Simulation summary

Compound & Symmetry & System & Theory & Density of states within about 0.4 eV of the Fermi energy [states/eV per atom] \\
\hline
Ag7Te3Se & Cm & neutral Te-on-Ag antisite (site 2 of 5), 33-atom cell & HSE06 & 0.295 \\
zirconium nickel silicide (Zr$_{6}$NiSi$_{5}$) & P$\bar{1}$, #2 & two widely spaced dopants & r2SCAN & 0.509 \\
TiSe & P-6m2 & S substituting for Se, 1 in 18 & PBEsol & 0.357 \\
intermetallic CaIn$_{2}$Bi & P4/mmm, #123 & $\mathrm{Ca_{i}}$ (q = 0) defect, calculated in a cell of 32 atoms & HSE06 & 0.359 \\
Ge$_{2}$Si$_{2}$C & Cm, #8 & $\mathrm{v_{C}}$ (q = 0) defect (site 1 of 2), calculated in a cell of 50 atoms & HISS & 0.070 \\
BaPt2 & Fd-3m & Pd substituting for Pt, 1 in 16 & HSE06 & 0.313 \\
niobium titanium selenide (Nb$_{2}$TiSe$_{6}$) & - & $\mathrm{As_{Se}}$ defect (next to 1 Nb and 2 Ti) in a sheet, site fraction 1/18 & r²SCAN+rVV10 & 0.452 \\
intermetallic Ca$_{3}$Pd$_{2}$ & P4/mbm, #127 & $\mathrm{N_{i}}$ (q = 0) defect, calculated in a cell of 30 atoms & r²SCAN+D3(BJ)-ATM & 0.370 \\